[transition-state theory on optB88-vdW//r2SCAN+rVV10] a-HfO2 (6.7 OH/nm²), HfCl4 adsorbed on a full inhibitor layer of benzotriazole (bound by benzotriazole + OH* → C6H4N3* + H2O; 4.2 per nm²), less one molecule per cell,, 1.19 nm² surface unit cell, gas-phase pressure of 10 Pa (remark: not checked against measurements; it binds more strongly between the inhibitors; one patch of a glass that a learned potential made; rates may be too high at low temperature; with estimated vibrations): log10(equilibrium coverage) of the molecularly adsorbed species at 250 °C, as a fraction of sites and with reactions neglected = -3.8